formula; space group; method; density of states within about 0.4 eV of the Fermi energy [states/eV per atom]
NbSnS4; P2/m; DFT (PBE); 0.355